Computed values

Q: What does HSE06 on r²SCAN+rVV10 geometries give for Pca2₁ Hf$_{0.5}$Zr$_{0.5}$O$_{2}$ with 6.25% Ba on cation sites, compensated by vacancies on 3.12% of O sites ((111) film at 0% biaxial strain, one quasi-random Hf15Zr15Ba2O62 cell, lowest unconstrained path found for polarization reversal in 32 formula units) (remark: not checked against measurements; the path passes a structure below both polar states)?
A: The activation barrier for ferroelectric switching is 32.8 meV per formula unit.

Task: estimate the r²SCAN+rVV10 result for polar orthorhombic (Pca21) Hf0.75Zr0.25O2 with Gd on 6.25% of the cation sites and compensating vacancies on 1.56% of the O sites (stress-free, one quasi-random Hf23Zr7Gd2O63 cell, uniform polarization reversal with the polar and spacer layers swapping roles) (remark: not checked against measurements).
Answer: activation barrier for ferroelectric switching 58.6 meV per formula unit, energy difference between the reversed and initial states at fixed dopant positions 19.9 meV per formula unit and P$_{s}$ = ΔP/2 along the c axis 49.5 μC/cm²

Q: What does r²SCAN+rVV10 give for wurtzite GaN with Sr on 4.17% of the cation sites and Hf on 4.17% of the cation sites (stress-free, one quasi-random Ga44Sr2Hf2N48 cell, uniform polarization reversal through the layered hexagonal structure) (remark: not checked against measurements)?
A: The activation barrier for ferroelectric switching is 430.0 meV per formula unit, the energy difference between the reversed and initial states at fixed dopant positions is 6.7 meV per formula unit and the P$_{s}$ = ΔP/2 along the c axis is 128.9 μC/cm².

Q: What does HSE06 on r²SCAN+rVV10 geometries give for Pca2₁ Hf$_{0.25}$Zr$_{0.75}$O$_{2}$ with 12.5% Sc on cation sites, compensated by vacancies on 3.12% of O sites (stress-free, one quasi-random Zr21Hf7Sc4O62 cell, uniform polarization reversal with oxygen crossing the cation planes, through Pbcm) (remark: not checked against measurements)?
A: The activation barrier for ferroelectric switching is 195.7 meV per formula unit.

Q: What does DFT (PBEsol) give for GaN (wurtzite), Gd content 33.3% of cation sites ((0001) film at 0% biaxial strain, one quasi-random Ga32Gd16N48 cell, uniform polarization reversal through the layered hexagonal structure) (remark: not checked against measurements)?
A: The activation barrier for ferroelectric switching is 330.4 meV per formula unit and the energy difference between the reversed and initial states at fixed dopant positions is 0.9 meV per formula unit.

Q: What does HSE06 on r²SCAN+rVV10 geometries give for Pca2₁ HfO$_{2}$ with 6.25% Gd on cation sites, compensated by vacancies on 1.56% of O sites ((111) film at +1% biaxial strain, one quasi-random Hf30Gd2O63 cell, uniform polarization reversal through the tetragonal structure) (remark: not checked against measurements)?
A: The activation barrier for ferroelectric switching is 65.3 meV per formula unit.

Task: estimate the DFT (PBEsol) result for Pca2₁ ZrO$_{2}$ with 3.12% Zn on cation sites, compensated by vacancies on 1.56% of O sites ((001) film at -2% biaxial strain, one quasi-random Zr31ZnO63 cell, lowest unconstrained path found for polarization reversal in 32 formula units) (remark: not checked against measurements; the path passes a structure below both polar states).
Answer: activation barrier for ferroelectric switching 24.9 meV per formula unit

Task: estimate the HSE06 on r²SCAN+rVV10 geometries result for polar o-HfO$_{2}$ with 6.25% of the cations replaced by Sn ((111) film at +2% biaxial strain, one quasi-random Hf30Sn2O64 cell, uniform polarization reversal with the polar and spacer layers swapping roles) (remark: not checked against measurements; may be too low, as this method's own top may lie elsewhere).
Answer: activation barrier for ferroelectric switching 12.8 meV per formula unit

Q: What does HSE06 on r²SCAN+rVV10 geometries give for Pca2₁ Hf$_{0.5}$Zr$_{0.5}$O$_{2}$ with 6.25% Ho on cation sites, compensated by vacancies on 1.56% of O sites (stress-free, one quasi-random Hf15Zr15Ho2O63 cell, lowest unconstrained path found for polarization reversal in 32 formula units) (remark: not checked against measurements)?
A: The activation barrier for ferroelectric switching is 39.4 meV per formula unit.

Task: estimate the r2SCAN meta-GGA result for Pca2₁ HfO$_{2}$ with 6.25% Sc on cation sites, compensated by vacancies on 1.56% of O sites ((001) film at -1% biaxial strain, one quasi-random Hf30Sc2O63 cell, lowest unconstrained path found for polarization reversal in 32 formula units) (remark: not checked against measurements; the path passes a structure below both polar states).
Answer: activation barrier for ferroelectric switching 31.1 meV per formula unit

Task: estimate the r²SCAN+rVV10 result for ZnO (wurtzite), Ca content 8.33% of cation sites ((0001) film at -2% biaxial strain, one quasi-random Zn44Ca4O48 cell, lowest unconstrained path found for polarization reversal in 48 formula units) (remark: not checked against measurements).
Answer: activation barrier for ferroelectric switching 64.9 meV per formula unit

Q: What does r²SCAN+rVV10 give for polar orthorhombic (Pca21) Hf0.5Zr0.5O2 with Ag on 6.25% of the cation sites and compensating vacancies on 4.69% of the O sites (stress-free, one quasi-random Hf15Zr15Ag2O61 cell, lowest unconstrained path found for polarization reversal in 32 formula units) (remark: not checked against measurements; its saddle is one of uniform reversal)?
A: The activation barrier for ferroelectric switching is 15.6 meV per formula unit.

Q: What does r2SCAN meta-GGA give for ZnO (wurtzite), Cd content 8.33% of cation sites ((0001) film at -3% biaxial strain, one quasi-random Zn44Cd4O48 cell, uniform polarization reversal through the layered hexagonal structure) (remark: not checked against measurements)?
A: The activation barrier for ferroelectric switching is 361.4 meV per formula unit, the energy difference between the reversed and initial states at fixed dopant positions is 0.0 meV per formula unit and the P$_{s}$ = ΔP/2 along the c axis is 96.1 μC/cm².

Q: What does DFT (PBEsol) give for Pca2₁ ZrO$_{2}$ with 6.25% Er on cation sites, compensated by vacancies on 1.56% of O sites ((111) film at 0% biaxial strain, one quasi-random Zr30Er2O63 cell, uniform polarization reversal with oxygen crossing the cation planes, through Pbcm) (remark: not checked against measurements)?
A: The activation barrier for ferroelectric switching is 138.1 meV per formula unit, the energy difference between the reversed and initial states at fixed dopant positions is 2.2 meV per formula unit and the P$_{s}$ = ΔP/2 along the c axis is 66.3 μC/cm².

Q: What does DFT (PBEsol) give for Pca2₁ HfO$_{2}$ with 6.25% La on cation sites, compensated by vacancies on 1.56% of O sites ((001) film at +2% biaxial strain, one quasi-random Hf30La2O63 cell, uniform polarization reversal through the tetragonal structure) (remark: not checked against measurements; the tetragonal structure is no minimum here, so the path may pass by others)?
A: The activation barrier for ferroelectric switching is 52.8 meV per formula unit, the energy difference between the reversed and initial states at fixed dopant positions is 36.0 meV per formula unit and the P$_{s}$ = ΔP/2 along the c axis is 40.9 μC/cm².

Task: estimate the DFT-LDA result for Pca2₁ Hf$_{0.25}$Zr$_{0.75}$O$_{2}$ with 3.12% Ba on cation sites, compensated by vacancies on 1.56% of O sites (stress-free, one quasi-random Zr24Hf7BaO63 cell, uniform polarization reversal with oxygen crossing the cation planes, through Pbcm) (remark: not checked against measurements).
Answer: activation barrier for ferroelectric switching 133.3 meV per formula unit, energy difference between the reversed and initial states at fixed dopant positions 0.2 meV per formula unit and P$_{s}$ = ΔP/2 along the c axis 63.3 μC/cm²

Task: estimate the DFT-LDA result for polar orthorhombic (Pca21) HfO2 with Mg on 6.25% of the cation sites and Mo on 6.25% of the cation sites (stress-free, one quasi-random Hf28Mg2Mo2O64 cell, lowest unconstrained path found for polarization reversal in 32 formula units) (remark: not checked against measurements; the saddle is unconfirmed).
Answer: activation barrier for ferroelectric switching 44.0 meV per formula unit

Q: What does HSE06 on r²SCAN+rVV10 geometries give for Pca2₁ Hf$_{0.75}$Zr$_{0.25}$O$_{2}$ with 3.12% Mg on cation sites, compensated by vacancies on 1.56% of O sites (stress-free, one quasi-random Hf23Zr8MgO63 cell, uniform polarization reversal with the polar and spacer layers swapping roles) (remark: not checked against measurements; may be too low, as this method's own top may lie elsewhere; another path to the same state is lower)?
A: The activation barrier for ferroelectric switching is 56.8 meV per formula unit.

Q: What does DFT-LDA give for Pca2₁ HfO$_{2}$ with 6.25% Lu on cation sites, compensated by vacancies on 1.56% of O sites ((001) film at 0% biaxial strain, one quasi-random Hf30Lu2O63 cell, uniform polarization reversal with the polar and spacer layers swapping roles) (remark: not checked against measurements)?
A: The activation barrier for ferroelectric switching is 61.8 meV per formula unit, the energy difference between the reversed and initial states at fixed dopant positions is 15.5 meV per formula unit and the P$_{s}$ = ΔP/2 along the c axis is 52.2 μC/cm².

Q: What does DFT (PBEsol) give for P-doped wurtzite AlN (2.08% anion substitution) (stress-free, Al48PN47 cell, lowest unconstrained path found for polarization reversal in 48 formula units) (remark: not checked against measurements)?
A: The activation barrier for ferroelectric switching is 87.5 meV per formula unit.

Q: What does DFT-LDA give for HfO$_{2}$:(Ca,Mo) in the polar Pca2₁ phase, on 3.12% and 3.12% of cation sites respectively (stress-free, one quasi-random Hf30CaMoO64 cell, lowest unconstrained path found for polarization reversal in 32 formula units) (remark: not checked against measurements)?
A: The activation barrier for ferroelectric switching is 45.3 meV per formula unit.

Task: estimate the r²SCAN+rVV10 result for wurtzite AlN with Zn on 4.17% of the cation sites and Sn on 4.17% of the cation sites (stress-free, one quasi-random Al44Zn2Sn2N48 cell, uniform polarization reversal through the layered hexagonal structure) (remark: not checked against measurements).
Answer: activation barrier for ferroelectric switching 248.9 meV per formula unit, energy difference between the reversed and initial states at fixed dopant positions 3.3 meV per formula unit and P$_{s}$ = ΔP/2 along the c axis 133.7 μC/cm²

Q: What does DFT (PBEsol) give for Hf$_{0.5}$Zr$_{0.5}$O$_{2}$ (polar orthorhombic, Pca2_1) co-doped with La on 6.25% and Gd on 6.25% of cation sites, with charge-compensating vacancies on 3.12% of the O sublattice (stress-free, one quasi-random Hf14Zr14La2Gd2O62 cell, lowest unconstrained path found for polarization reversal in 32 formula units) (remark: not checked against measurements)?
A: The activation barrier for ferroelectric switching is 75.3 meV per formula unit.

Q: What does HSE06 on r²SCAN+rVV10 geometries give for ZrO$_{2}$:(Ba,W) in the polar Pca2₁ phase, on 3.12% and 3.12% of cation sites respectively (stress-free, one quasi-random Zr30BaWO64 cell, uniform polarization reversal through the tetragonal structure) (remark: not checked against measurements)?
A: The activation barrier for ferroelectric switching is 25.6 meV per formula unit.